DFT results

magnesium boron nitride (Mg3BN3) (space group P4/mmm, #123), under uniaxial strain of +2.4% in the [001] direction by GGA-PBEsol => elastic strain energy 4.571 meV per atom, σ (uniaxial, tension positive) 5.790 GPa
CoNiCuAl3 (space group P3m1), -1.6% biaxial strain in the (11-20) plane by SevenNet-0 (machine-learned potential) => elastic strain energy 3.999 meV per atom, mean biaxial stress (tension positive) -3.409 GPa
clausthalite (lead(II) selenide), +3.6% shear deformation between [001] and [110] by r²SCAN => elastic strain energy 2.178 meV per atom, shear stress τ 0.658 GPa
TiMo2Si3 (space group Amm2, #38), under uniaxial strain of -0.75% in the [010] direction by MACE-MPA-0 (machine-learned potential) => elastic strain energy 0.992 meV per atom, σ (uniaxial, tension positive) -2.991 GPa